Calculated properties

- half-Heusler TiIrSb (space group F4̄3m): optB86b-vdW formation energy from the elements -0.8 eV per atom